Ir3CuZn4 (No. 47); DFT (LDA) (remark: doubtful: it includes the strain energy of another functional's geometry); energy relative to the I4/mmm order: -4.455 meV/atom
V3Ag (No. 221), at p = 7.5 GPa; DFT (r2SCAN); lattice constant a: 3.805 Å; density: 7.860 g/cm³; mean distance to the nearest neighbour: 2.690 Å; shortest distance from V to its first shell of neighbours: 2.690 Å; longest distance from V to its first shell of neighbours: 2.690 Å; change in volume: -3.773 %
Ti3Cr2N4 (No. 12), at p = 4 GPa; DFT (PBEsol); density of states within about 0.2 eV of the Fermi level: 0.500 states/eV per atom; shear modulus (Hill average): 172.5 GPa; Young's modulus (Hill average): 431.4 GPa; Poisson's ratio (Hill average): 0.250; longitudinal speed of sound in a polycrystal: 9.344 km/s; transverse speed of sound in a polycrystal: 5.394 km/s
LiSc4Ru2 (No. 166); DFT (r2SCAN); elastic constant C33: 119.9 GPa; elastic constant C44: 33.66 GPa; Poisson's ratio (Hill average): 0.392; longitudinal speed of sound in a polycrystal: 4.949 km/s; transverse speed of sound in a polycrystal: 2.087 km/s; elastic Debye temperature: 263.8 K
ordered Mg0.5Cd0.5Y3Al2 (No. 123); MACE-MPA-0 (machine-learned potential); formation energy: -0.37 eV per atom
Zn2InSb2 (No. 139), (110) biaxial strain, ε = +1.2%; HSE12s; volume: 26.0 Å³ per atom
perovskite TlMnF3; DFT (PBEsol); electron effective mass: 0.48 electron masses
CdAsI (P21/m), +3% biaxial strain in the (001) plane, other dimensions held; rVV10; density of states within about 0.2 eV of the Fermi level: 0.219 states/eV per atom; energy relative to the unstrained cell: 10.51 meV/atom; mean in-plane stress, positive in tension: 1.500 GPa
LiFeI4 (No. 10), AFM stacking of FM (100) layers; MS1 (remark: doubtful: a label or description may not fit the structure that was computed); largest spin moment on one atom: 3.783 μB
C4H9NO4S (No. 7); SevenNet-l3i5+D3(BJ) (machine-learned potential); formation energy: -0.63 eV per atom
C2H5O3Re (No. 14), at p = 3 GPa; B1WC; calculated band gap: 4.84 eV
ordered CsSrAs0.5Sb0.5 (No. 99); PBEsol+D3(BJ)+U+SOC; electron effective mass: 0.21 electron masses
SnPb5Se5Te (No. 156); DFT (r2SCAN); density: 7.746 g/cm³; mean distance to the nearest neighbour: 3.076 Å; lattice constant a: 4.391 Å; mean distance from the Pb site to its 6 nearest neighbours: 3.121 Å
Y3Sc3Al2N8 (No. 160), uniaxial strain ∥ [1-100]: +1.5%, transverse dimensions constant; PET-OMAD-S (machine-learned potential); energy relative to the unstrained cell: 2.854 meV/atom; uniaxial stress, positive in tension: 5.169 GPa
AgAuS (No. 15); PET-OMat-S+D3(BJ) (machine-learned potential); volume: 21.9 Å³ per atom
ordered NbCoSi0.5Ge0.5 (No. 115); DFT (PBEsol); lowest optical phonon at the zone centre (negative if imaginary): 149.5 cm⁻¹